DFT results

When rubidium thulium double tungstate (RbTmW2O8) in #15 is calculated with HSE06, the density is 7.88 g/cm³ and the energy above competing phases is 17 meV/atom.